Calculated properties

vdW-DF3-opt1 predicts that tetragonal YNi2GeAs in I4mm, tetragonal has a density of states within about 0.2 eV of the Fermi level of 0.454 states/eV per atom.
r2SCAN+SOC gives tetragonal TiZrSb in I4/mmm, tetragonal a density of states within about 0.4 eV of the Fermi level of 0.866 states/eV per atom.